crystal & space group & system & functional & work function [eV] \\
\hline
MgHf4N5 & C2/m & (31-2) surface & r2SCAN meta-GGA & 1.94 \\
trigonal SbTe$_{2}$ & P$\bar{3}$m1 & (01$\bar{1}$1)-oriented surface & r2SCAN+rVV10 & 4.76 \\
cubic NbSn & P2$_{1}$3 & (201)-oriented surface & r2SCAN meta-GGA & 4.29 \\
tetragonal MnGa$_{2}$ & P4/mmm & (111)-oriented surface & r2SCAN meta-GGA & 4.49 \\
Ti3W & P21/m & (20-3) surface & r2SCAN meta-GGA & 3.39 \\
Cr2B3 & Cmcm & (170) surface & r2SCAN meta-GGA & 4.91 \\
cubic MnFe$_{3}$ & Pm$\bar{3}$n & (100)-oriented surface & r2SCAN meta-GGA & 4.07 \\
Zr3Si & P42/n & (111) surface & r2SCAN meta-GGA & 3.53 \\
monoclinic Pd$_{5}$B & C2/m & (010)-oriented surface & r2SCAN meta-GGA & 4.52 \\
orthorhombic Sr$_{2}$PtZn$_{3}$ & Fmmm & (111)-oriented surface & r2SCAN meta-GGA & 3.05 \\
hexagonal AuSi & P6$_{3}$/mmc & (10$\bar{1}$1)-oriented surface & r2SCAN meta-GGA & 4.84 \\
tetragonal Sr$_{2}$NbO$_{4}$ & I4/mmm & (001)-oriented surface & r2SCAN meta-GGA & 2.15 \\